Simulation summary

DFT-r2SCAN predicts that In_Sr in CrO6Sr2Ta (space group I4/m) (sublattice concentration 1/8) (remark: not the ground state) has a largest single-site spin moment (m_max) of 2.496 Bohr magnetons.
BLYP gives the (110) Rh5SrY4 surface (space group P4/mmm) (9.6 Å slab) a calculated E_gap of 0.0 eV.